| compound | symmetry | method | result |
|---|---|---|---|
| Ba1 F11 Na1 Zr2 | #88 | r2SCAN | hole mass (in the ab plane) 23 m_e; hole mass (along c) 19 m_e |
| B1 Bi1 Se4 Sr1 | #12 | r²SCAN+rVV10 | hole mass (along b) 0.29 m_e; hole mass (at 3° from [10−1]) 0.54 m_e; hole mass (at 28° from the normal to the ab plane) 3.8 m_e |
| As5 Br1 Sr8 | #82 | r²SCAN+rVV10 | hole mass (in the ab plane) 0.77 m_e; hole mass (along c) 1.1 m_e |
| scheelite ZrGeO4 | - | r2SCAN | hole mass (in the ab plane) 2.3 m_e; hole mass (along c) 25 m_e |